First-principles data

Crystal	Symmetry	Method	Result
GaKSb4	Pnma	r2SCAN+rVV10	calculated direct gap Eg^dir 0.55 eV; calculated band-gap energy (incl. SOC) 0.48 eV
Cr2Sc2C3	C2/m	DFT (r2SCAN)	zz component of the Sc electric-field-gradient tensor in its principal axis system -3.74 ×10²¹ V/m²; electric field gradient asymmetry η at the scandium nucleus 0.52; magnitude of e²qQ/h at the Sc site 19.9 MHz; position of the highest-frequency peak in the scandium NQR spectrum 4.14 MHz; zz component of the Cr electric-field-gradient tensor in its principal axis system -3.76 ×10²¹ V/m²; electric field gradient asymmetry η at the chromium nucleus 0.46